Calculated properties

We ran HSE06 on ScAlTiO5 in Amm2 and found that its calculated band gap is 4.71 eV. When SrSbF in P21/m is calculated with vdW-DF-cx, the net magnetic moment μ is 0.00 μB per atom. We ran the bands' velocities (r2SCAN, with PBEsol's spin-orbit correction) on K2AgAu2 in Immm (spin-orbit: if heavy) and found that its Drude plasma energy at the r2SCAN level, with any correction for the spin-orbit interaction is 4.37 eV. When CdHfN2 in R-3m is calculated with HSE06, the calculated Eg (direct) is 3.27 eV. When CuBe2AlO4 in P-3m1 (temperature: 300) is calculated with HSE06, the lattice thermal conductivity along the most conductive direction at 300 K from the Boltzmann transport equation with HSE06 is 101.39 W/m·K, the average lattice thermal conductivity without isotope scattering at 300 K from the Boltzmann transport equation using HSE06 is 88.98 W/m·K, the relative weight of the four-phonon channel in the scattering of phonons that carry heat, from HSE06-based Boltzmann transport at 300 K is 5.7 %, the HSE06 BTE mean free path Λ50 at 50% thermal conductivity accumulation at 300 K is 52.6 nm, the lattice contribution to the a-axis thermal conductivity at 300 K (HSE06 + BTE) is 101.39 W/m·K and the HSE06-BTE κl ∥ b at 300 K is 101.39 W/m·K. We ran HSE06 on K6GeO4(SO4) in P21 and found that its volume per atom is 17.8 Å3/atom. We ran r2SCAN on CsSi8H in P21/m and found that its mass per unit volume is 2.78 g cm⁻³, its formation energy with respect to competing phases is 52 meV per atom and its E_coh per atom is 4.05 eV per atom. We ran r2SCAN+rVV10 on SiTe4 in P-4 and found that its ΔHf is 0.05 eV per atom.